Computed values

| Crystal | System | Theory | Remark | Intrinsic-atomic-orbital (IAO) charge of N (ground state) [e] |
|---|---|---|---|---|
| Si$_3$N$_4$ on polar-face Al$_{0.25}$Ga$_{0.75}$N | N atom (bonded to 1 H at 1.04 Å, 2 Si at 1.78 to 1.89 Å and 1 Ga at 2.17 Å; 1.5 Å into the amorphous Si3N4 from the interface at the metal face (0001) of Al0.25Ga0.75N) in a stack | HSE06 | one small model of the interface | -0.91 |
| SiO$_2$ film on the Si(001) substrate in model 2 | added N atom (bonded to 1 H at 1.01 Å and 2 Si at 1.70 Å; 1.3 Å into the Si from the interface) at a regular Si-Si bond with added NH (charge 0; 1.4 Å into the Si from the interface) in a stack | HSE06 | one small model of the interface | -1.06 |
| Si$_3$N$_4$ on polar-face GaN | N atom (bonded to 1 H at 1.03 Å, 2 Si at 1.84 to 2.10 Å and 1 Ga at 2.03 Å; 3.4 Å from the defect's centre; 1.4 Å into the amorphous Si3N4 from the interface at the Ga face (0001) of GaN) at a Ga dangling bond (backed by three N) (charge -1; 0.5 Å into the GaN from the interface at the Ga face (0001) of GaN) in a stack | HSE06 | one small model of the interface; the defect has rebonded away from its first site | -0.86 |
| Al$_{0.25}$Ga$_{0.75}$N/GaN(0001) with the Al$_{0.25}$Ga$_{0.75}$N coherently strained to the substrate | N atom (bonded to 1 H at 1.00 Å, 1 Al at 1.91 Å and 2 Ga at 1.97 Å; bonded to the added H; 6.4 Å into the Al0.25Ga0.75N from the interface at the Ga face (0001) of GaN) at interstitial H (charge +1; 5.4 Å into the Al0.25Ga0.75N from the interface at the Ga face (0001) of GaN) in a stack | HSE06 | one small model of the interface; the alloy is an ordered stand-in | -0.84 |
| all-amorphous Al$_2$O$_3$-on-InGaZnO$_4$ stack | added N atom (bonded to 1 O at 1.34 Å and 2 Al at 1.90 to 1.91 Å; 2.5 Å into the amorphous Al2O3 from the interface) at an O vacancy with added N (charge +2; spin moment 1 μB; 2.5 Å into the amorphous Al2O3 from the interface) in a stack | HSE06 | one small model of the interface; includes a wider rearrangement of the stack; atoms move off their sites | -0.37 |
| Si3N4 on Si(111) | N atom (bonded to 1 H at 1.01 Å and 2 Si at 1.70 to 1.75 Å; 4.6 Å into the amorphous Si3N4 from the interface) in a stack | HSE06 | one small model of the interface | -1.04 |